* Li₂HfCl₆ (lithium hafnium chloride) (space group R-3, rhombohedral): HSE06+D3 calculated band gap Eg 5.56 eV
* W4RhAl5 (space group P4/m), on the lattice of Ru4RhAl5: r2SCAN+SOC calculated band gap Eg 0.00 eV